| Formula | Case | Method | Remark | Result |
|---|---|---|---|---|
| wurtzite Al0.75Sc0.25N with Zr on 6.25% of the cation sites and compensating vacancies on 2.08% of the cation sites | (0001) film at -2% biaxial strain, one quasi-random Al32Sc12Zr3N48 cell, single domain | DFT (LDA) | not checked against measurements | piezoelectric constant e33 2.55 C/m²; piezoelectric constant e31 -0.78 C/m²; piezoelectric constant e15 -0.38 C/m²; piezoelectric constant e31,f of a clamped film -2.30 C/m² |
| wurtzite AlN containing 33.3 at.% erbium relative to total cations | σ = 0, monodomain, single SQS configuration, Al₃₂Er₁₆N₄₈ | DFT (PBEsol) | not checked against measurements | piezoelectric constant e33 2.19 C/m²; piezoelectric constant e31 -0.77 C/m²; piezoelectric constant e15 -0.37 C/m²; piezoelectric constant e31,f of a clamped film -2.03 C/m² |
| polar orthorhombic (Pca21) ZrO₂ with Dy on 18.8% of the cation sites and compensating vacancies on 4.69% of the O sites | stress-free, one Zr₂₆Dy₆O₆₁ SQS, monodomain, 1 = long axis, 3 = polarization direction with fluorite as the nonpolar reference | DFT (r2SCAN) | not checked against measurements; the polar phase is strongly distorted; a more distorted form of the stress-free polar phase is lower | piezoelectric constant e33 -0.10 C/m²; piezoelectric constant e31 0.28 C/m²; piezoelectric constant e32 -0.36 C/m²; piezoelectric constant e15 0.19 C/m²; piezoelectric constant e24 0.79 C/m² |
| wurtzite-structure Al₀.₆₇Sc₀.₃₃N with 18.8% cation-site occupancy by germanium and 6.25% charge-compensating metal-site vacancies | σ = 0, monodomain, single SQS configuration, Al₂₀Sc₁₆Ge₉N₄₈ | hybrid DFT (HSE06) | not checked against measurements | piezoelectric constant e33 2.56 C/m²; piezoelectric constant e31 -0.47 C/m²; piezoelectric constant e15 -0.20 C/m²; piezoelectric constant e31,f of a clamped film -1.98 C/m² |
| polar orthorhombic (Pca21) Hf₀.₅Zr₀.₅O₂ with Lu on 6.25% of the cation sites and compensating vacancies on 1.56% of the O sites | (111) film, +2% biaxial strain, Hf₁₅Zr₁₅Lu₂O₆₃ SQS cell, single domain, axis 1 = long axis, axis 3 ∥ P (fluorite reference) | DFT (r2SCAN) | not checked against measurements | piezoelectric constant e33 -1.23 C/m²; piezoelectric constant e31 -2.63 C/m²; piezoelectric constant e32 -1.88 C/m²; piezoelectric constant e15 -0.41 C/m²; piezoelectric constant e24 0.69 C/m² |
| polar orthorhombic (Pca21) HfO₂ with Yb on 6.25% of the cation sites and compensating vacancies on 1.56% of the O sites | stress-free, one Hf₃₀Yb₂O₆₃ SQS, monodomain, 1 = long axis, 3 = polarization direction with fluorite as the nonpolar reference | r2SCAN+rVV10 | not checked against measurements | piezoelectric constant e33 -1.30 C/m²; piezoelectric constant e31 -1.32 C/m²; piezoelectric constant e32 -1.36 C/m²; piezoelectric constant e15 -0.18 C/m²; piezoelectric constant e24 0.61 C/m² |
| wurtzite Al₀.₆₇Sc₀.₃₃N containing 8.33 at.% yttrium relative to total cations | (0001) thin film under +3% biaxial strain, one quasirandom Al₂₈Sc₁₆Y₄N₄₈ supercell, monodomain state | r2SCAN+rVV10 | not checked against measurements; functionals disagree widely | piezoelectric constant e33 3.78 C/m² |
| Sr and Zr co-doped wurtzite AlN (25% and 25% of cation sites, respectively) | σ = 0, monodomain, single SQS configuration, Al₂₄Sr₁₂Zr₁₂N₄₈ | DFT (PBEsol) | not checked against measurements | piezoelectric constant e33 2.02 C/m²; piezoelectric constant e31 -0.46 C/m²; piezoelectric constant e15 -0.38 C/m²; piezoelectric constant e31,f of a clamped film -1.95 C/m² |
| wurtzite Al0.75Sc0.25N with Si on 4.17% of the cation sites and C on 4.17% of the anion sites | stress-free, one quasi-random Al34Sc12Si2C2N46 cell, single domain | DFT (PBEsol) | not checked against measurements | piezoelectric constant e33 2.54 C/m²; piezoelectric constant e31 -0.77 C/m²; piezoelectric constant e15 -0.26 C/m²; piezoelectric constant e31,f of a clamped film -2.26 C/m² |
| Mg and Ta co-doped wurtzite GaN (16.7% and 8.33% of cation sites, respectively) | σ = 0, monodomain, single SQS configuration, Ga₃₆Mg₈Ta₄N₄₈ | hybrid DFT (HSE06) | not checked against measurements | piezoelectric constant e33 1.01 C/m²; piezoelectric constant e31 -0.38 C/m²; piezoelectric constant e15 -0.25 C/m²; piezoelectric constant e31,f of a clamped film -0.71 C/m² |
| Sr and Zr co-doped wurtzite AlN (4.17% and 4.17% of cation sites, respectively) | σ = 0, monodomain, single SQS configuration, Al₄₄Sr₂Zr₂N₄₈ | DFT (r2SCAN) | not checked against measurements | piezoelectric constant e33 1.65 C/m²; piezoelectric constant e31 -0.57 C/m²; piezoelectric constant e15 -0.34 C/m²; piezoelectric constant e31,f of a clamped film -1.12 C/m² |
| polar orthorhombic (Pca21) Hf₀.₅Zr₀.₅O₂ with Sc on 6.25% of the cation sites and compensating vacancies on 1.56% of the O sites | (111) film, +3% biaxial strain, Hf₁₅Zr₁₅Sc₂O₆₃ SQS cell, single domain, axis 1 = long axis, axis 3 ∥ P (fluorite reference) | DFT (r2SCAN) | not checked against measurements | piezoelectric constant e33 -2.30 C/m²; piezoelectric constant e31 -4.74 C/m²; piezoelectric constant e32 -3.09 C/m²; piezoelectric constant e15 -0.55 C/m²; piezoelectric constant e24 0.76 C/m² |
| Ca and Zr co-doped wurtzite Al₀.₇₅Sc₀.₂₅N (8.33% and 8.33% of cation sites, respectively) | σ = 0, monodomain, single SQS configuration, Al₂₈Sc₁₂Zr₄Ca₄N₄₈ | DFT (r2SCAN) | not checked against measurements | piezoelectric constant e33 2.53 C/m²; piezoelectric constant e31 -0.70 C/m²; piezoelectric constant e15 -0.26 C/m²; piezoelectric constant e31,f of a clamped film -2.37 C/m² |
| polar orthorhombic (Pca21) Hf₀.₅Zr₀.₅O₂ with Ga on 18.8% of the cation sites and compensating vacancies on 4.69% of the O sites | stress-free, one Hf₁₃Zr₁₃Ga₆O₆₁ SQS, monodomain, 1 = long axis, 3 = polarization direction with fluorite as the nonpolar reference | DFT (LDA) | not checked against measurements | piezoelectric constant e33 -1.47 C/m²; piezoelectric constant e31 -0.46 C/m²; piezoelectric constant e32 -0.93 C/m²; piezoelectric constant e15 0.09 C/m²; piezoelectric constant e24 0.54 C/m² |
| In and La co-doped wurtzite AlN (12.5% and 12.5% of cation sites, respectively) | σ = 0, monodomain, single SQS configuration, Al₃₆In₆La₆N₄₈ | r2SCAN+rVV10 | not checked against measurements | piezoelectric constant e33 1.55 C/m²; piezoelectric constant e31 -0.62 C/m²; piezoelectric constant e15 -0.53 C/m²; piezoelectric constant e31,f of a clamped film -1.19 C/m² |
| Be and Sn co-doped wurtzite GaN (8.33% and 8.33% of cation sites, respectively) | σ = 0, monodomain, single SQS configuration, Ga₄₀Be₄Sn₄N₄₈ | hybrid DFT (HSE06) | not checked against measurements | piezoelectric constant e33 0.78 C/m²; piezoelectric constant e31 -0.42 C/m²; piezoelectric constant e15 -0.28 C/m²; piezoelectric constant e31,f of a clamped film -0.62 C/m² |